amorphous Al2O3 film surface with an areal OH density of 7.2/nm², inhibitor layer of octylphosphonic acid (bound by OctPO3H2 → OctPO3H2*), 1.11 nm² cell, 0.9 molecules per nm² / r²SCAN+rVV10 (remark: one patch of a glass that a learned potential made; some protons have moved; the slab has a lower form) / mean length of the O-Al bonds to the surface 1.80 Å / mean Bader charge of a molecule's largest adsorbed fragment -0.85 e / change in the cell's dipole moment from the uninhibited surface (positive if its positive end points outward) 0.09 e Å